Calculated properties

Crystal, System, Theory, Remark, Energy relative to the start at s = 0.37 Å [meV per 5-atom cell], Energy relative to the start at s = 0.74 Å [meV per 5-atom cell], Energy relative to the start at s = 1.12 Å [meV per 5-atom cell], Energy relative to the start at s = 1.49 Å [meV per 5-atom cell], Energy relative to the start at s = 1.87 Å [meV per 5-atom cell], Energy relative to the start at s = 2.26 Å [meV per 5-atom cell]
an α-In2Se3-type monolayer of In2S2Se (S-In-S-In-Se from the bottom), "the polar form is the one with its fourfold metal below, uniform polarization reversal at fixed lattice, starting with the fourfold metal below and sixfold above, s is the path length over all atoms", r²SCAN+rVV10, not checked against measurements, 6.6, 20.8, 33.0, 34.7, 24.9, 14.1